r²SCAN+rVV10 gives C10H12N2O5 (P21) a minimum hydrogen–oxygen bond distance d_min of 0.98 Å, a minimum hydrogen–nitrogen bond distance d_min of 1.03 Å, a minimum carbon–hydrogen bond distance d_min of 1.08 Å, a minimum carbon–oxygen bond distance d_min of 1.22 Å, a dNN(C–C) of 1.36 Å and a minimum carbon–nitrogen bond distance d_min of 1.37 Å.
r²SCAN+U gives VMn2Sr3O9 (P2/c) an average net Bader charge per Sr atom of 1.63 e, an average net Bader charge per Mn atom of 1.93 e, an average net Bader charge per V atom of 2.36 e and an average net Bader charge per O atom of -1.23 e.
DFT (r2SCAN) predicts that Ru2Sr2Si2C (C2/m) has an electron occupation of the 4d subshell per ruthenium atom of 7.5, an occupied Ru 4d band center relative to the Fermi level of -3.05 eV, an electron occupation of the 3p subshell per silicon atom of 3.1, an occupied Si 3p band center relative to the Fermi level of -2.76 eV, an electron occupation of the 2p subshell per carbon atom of 3.2 and an occupied C 2p band center relative to the Fermi level of -3.92 eV.
DFT (r2SCAN) predicts that In2Ag3Y4 (C2/m) has a R at λ = 450 nm of 49 %, a R at λ = 550 nm of 52 %, a R at λ = 633 nm of 54 % and a R at λ = 650 nm of 54 %.
DFT (r2SCAN) gives Co5Ti (Cmmm) a stiffness matrix element C44 of 125 GPa, a stiffness matrix element C55 of 159 GPa and a stiffness matrix element C66 of 134 GPa.
DFT (r2SCAN) predicts that Ta6O13 (C2/m) has a stiffness matrix element C11 of 234 GPa, a stiffness matrix element C12 of 148 GPa, a stiffness matrix element C13 of 109 GPa, a stiffness matrix element C22 of 436 GPa, a stiffness matrix element C23 of 103 GPa and a stiffness matrix element C33 of 405 GPa.
DFT (r2SCAN) gives La2Rh3ZnGe4 (P-4m2) an E_f of -0.83 eV atom⁻¹.
r²SCAN+rVV10 predicts that HgBaNaAs (F-43m) has an energy above hull (E_hull) of 67 meV/atom, an atomization energy per atom of 2.56 eV atom⁻¹, a ρ of 6.33 g/cc and an energy of formation including the spin-orbit interaction of -0.770 eV atom⁻¹.